DFT results

According to r²SCAN, Sc₄Ag₃Zn₂ [C2/m] has a mean atomic volume of 18.9 Å³ per atom.
At the r²SCAN level, Ag2Au3 [P4/m] shows a CIE L* of 92, a CIELAB red-green coordinate a* of -2, a colour coordinate b* of 39 and a chroma (C*ab) of 39.